DFT results

At the HSE level, Ba2Sc2O5(100) surface (Pbam) (O termination above BaSc and O, from the bulk band edges) shows an ionization potential (IP) of 4.81 eV.